Calculated properties

- elemental silicon-I, N on a lattice site complexed with Al on a lattice site, charge -1, Cs symmetry, local vibrational mode: the highest of 2: r²SCAN wave number within the harmonic approximation 746 cm-1, harmonic mode frequency ω (64-site supercell, Brillouin zone sampled at one point) 723 cm-1, harmonic vibrational frequency with the defect's ¹⁴N replaced by ¹⁵N 727 cm-1
- CuAu-I ordered InGaAs₂, As vacancy complexed with a substitutional S impurity at the As site, In and Ga in alternate (001) planes (the real alloy is mostly random), charge 0, C1 symmetry, local vibrational mode: the only one: PBEsol at r2SCAN's lattice (remark: may lie within the host's longitudinal optical band) harmonic mode frequency ω (64-site supercell, Brillouin zone sampled at one point) 267 cm-1
- (1̄11) facet of monoclinic HfO₂ hydroxylated to 2.3 terminal and 2.3 bridging OH sites per nm², band of the antisymmetric Mo-O stretch of O bonded to Hf and Mo (mixed with the bend of OH bonded to two Hf; the lower in wavenumber of 2 such; one mode per cell) at the reacting site after the step O-H* + O-MoO2Cl* → (O)2MoO2* + HCl (earlier: MoO2Cl2 binds at O-H and loses Cl as HCl), 1.3 nm² cell: GGA-PBEsol (remark: such values missed their lab check in r2SCAN+rVV10; other bonds also changed, which the equation doesn't show; the product may have lower forms) wave number (harmonic) 696 cm-1
- α-cristobalite SiO₂(101) surface with 4.9 single silanol groups per nm², band of the torsion of OH bonded to Si (one mode per cell) at the reacting site before the step O-HfCl3* + MeNH2 → O-HfCl2(NHMe)* + HCl (earlier: HfCl4 binds at O-H and loses Cl as HCl), 1.6 nm² cell: GGA-PBEsol (remark: such values missed their lab check in r2SCAN+rVV10) wave number (harmonic) 529 cm-1